Calculated properties

Within r2SCAN+rVV10, a full inhibitor layer of acetylacetone (enol) (bound by Hacac → C5H7O2* + H*, opening a bond of the surface) on a-SiO2 with a surface OH coverage of 4.1 per nm² (grafting density 0.7 molecules/nm², 1.45 nm² simulation cell) (remark: one more molecule would fit; one patch of a glass that a learned potential made; the slab has a lower form; this layer may not form) is found to have a slab HOMO energy vs. vacuum of -6.71 eV and a conduction-band edge of the slab with respect to the vacuum level of -2.77 eV.